the reaction Al(CH3CH(CH2)CH3)2(Me-amd)* → Al(CH3CH(CH2)CH3)2* + Me-amd* on Al-terminated θ-CuAl2(001), Me-amd: N,N'-dimethylacetamidinate by r²SCAN+rVV10//rev-vdW-DF2 (remark: the same calculation in rev-vdW-DF2 missed its lab check; the path may rise further; only an estimate, as no saddle converged) -> activation barrier relative to the adsorbed reactant 1.06 eV, transition-state level on the energy profile, with the gas-phase reactant as zero -1.05 eV